Simulation summary

1. Sr2CaBr6 (R-3m, rhombohedral): LDA CBM effective mass 0.68 mₑ
2. NbCa2N3 (C2/c, monoclinic): r2SCAN CBM effective mass 0.54 mₑ